Calculated properties

We ran r2SCAN on Ni2GaGe (P63/mmc) and found that its resistivity from phonons at 300 K (in the basal plane) is 12.50 μΩ cm, its resistivity from phonons at 300 K (along c) is 20.32 μΩ cm, its electron-phonon coupling constant λ is 0.312 and its electrons' mean free path at 300 K is 9.501 nm.
When Zr2V2CN3 (Cmmm) is calculated with PBEsol (remark: doubtful: two programs disagree under PBEsol), the formation energy is -1.25 eV/atom.